{"formula": "Ru2B3", "sg": "P63/mmc", "xc": "r²SCAN + spin-orbit coupling", "remark": "The undoped crystal's own electrons and holes change the coefficient by 10 μV/K or more up to 10²¹ per cm³ at 300 K, up to 10²¹ at 600 K and up to 10²¹ at 900 K, and the second set's often at heavier doping and lower temperature too. Those values hang on the overlap, and on giving electrons and holes the same relaxation time. r2SCAN can close a real gap", "undoped carriers of each sign (300 K) [per cm³]": 1.2e+22, "undoped carriers of each sign (600 K) [per cm³]": 1.2e+22, "undoped carriers of each sign (900 K) [per cm³]": 1.2e+22}
{"formula": "Sc2Te3", "sg": "C2/m", "xc": "r²SCAN + spin-orbit coupling", "remark": "The undoped crystal's own electrons and holes change the coefficient by 10 μV/K or more up to 10¹⁹ per cm³ at 300 K, up to 10²⁰ at 600 K and up to 10²⁰ at 900 K, and the second set's often at heavier doping and lower temperature too. Those values, of which some even have their sign reversed, hang on the overlap, and on giving electrons and holes the same relaxation time. r2SCAN can close a real gap. HSE06 gives these bands a gap of 0.22 eV", "undoped carriers of each sign (300 K) [per cm³]": 1.7e+19, "undoped carriers of each sign (600 K) [per cm³]": 3.8e+19, "undoped carriers of each sign (900 K) [per cm³]": 7e+19}
{"formula": "MgHgCd2S4", "sg": "I-42m", "xc": "r²SCAN + spin-orbit coupling", "undoped carriers of each sign (900 K) [per cm³]": 2e+15}
{"formula": "BaAg2GeSe4", "sg": "I222", "xc": "r²SCAN + spin-orbit coupling", "remark": "The undoped crystal's own electrons and holes change the coefficient by 10 μV/K or more up to 10¹⁸ per cm³ at 600 K and up to 10¹⁹ at 900 K, and the second set's often at heavier doping and lower temperature too. Those values hang on the gap, and on giving electrons and holes the same relaxation time. r2SCAN usually makes a gap too narrow. HSE06 gives these bands a gap of 0.93 eV", "undoped carriers of each sign (300 K) [per cm³]": 2e+15, "undoped carriers of each sign (600 K) [per cm³]": 3.6e+17, "undoped carriers of each sign (900 K) [per cm³]": 2.7e+18}
{"formula": "MgSnN2", "sg": "I-42d", "xc": "r²SCAN + spin-orbit coupling", "undoped carriers of each sign (900 K) [per cm³]": 7.6e+15}
{"formula": "Zr2Ni2InBi", "sg": "I-42d", "xc": "HSE06 + spin-orbit coupling", "undoped carriers of each sign (300 K) [per cm³]": 3.1e+15, "undoped carriers of each sign (600 K) [per cm³]": 1.2e+18, "undoped carriers of each sign (900 K) [per cm³]": 1.2e+19}
{"formula": "Sr2Zn2O2TeS", "sg": "P3m1", "xc": "r²SCAN + spin-orbit coupling", "remark": "The undoped crystal's own electrons and holes change the coefficient by 10 μV/K or more up to 10¹⁸ per cm³ at 900 K, and the second set's often at heavier doping and lower temperature too. Those values hang on the gap, and on giving electrons and holes the same relaxation time. r2SCAN usually makes a gap too narrow. HSE06 gives these bands a gap of 1.30 eV", "undoped carriers of each sign (600 K) [per cm³]": 5.9e+15, "undoped carriers of each sign (900 K) [per cm³]": 1.7e+17}
{"formula": "Ba2CaSnS4", "sg": "P2/m", "xc": "r²SCAN + spin-orbit coupling", "undoped carriers of each sign (900 K) [per cm³]": 4.3e+15}
{"formula": "AgBi2CuO2Se2", "sg": "P-4m2", "xc": "HSE06 + spin-orbit coupling", "undoped carriers of each sign (600 K) [per cm³]": 1.8e+16, "undoped carriers of each sign (900 K) [per cm³]": 5.9e+17}
{"formula": "CuAlTe2", "sg": "Pm", "xc": "HSE06 + spin-orbit coupling", "undoped carriers of each sign (600 K) [per cm³]": 1e+14, "undoped carriers of each sign (900 K) [per cm³]": 1.5e+16}
{"formula": "SbAsTeSe2", "sg": "R3m", "xc": "HSE06 + spin-orbit coupling", "undoped carriers of each sign (300 K) [per cm³]": 3.9e+15, "undoped carriers of each sign (600 K) [per cm³]": 3.9e+17, "undoped carriers of each sign (900 K) [per cm³]": 3.3e+18}
{"formula": "stannite Ag2CdSnS4", "xc": "r²SCAN + spin-orbit coupling", "remark": "The undoped crystal's own electrons and holes change the coefficient by 10 μV/K or more up to 10¹⁸ per cm³ at 600 K and up to 10¹⁹ at 900 K, and the second set's often at heavier doping and lower temperature too. Those values, of which some even have their sign reversed, hang on the gap, and on giving electrons and holes the same relaxation time. r2SCAN usually makes a gap too narrow. HSE06 gives these bands a gap of 1.31 eV", "undoped carriers of each sign (600 K) [per cm³]": 5.4e+16, "undoped carriers of each sign (900 K) [per cm³]": 9.2e+17}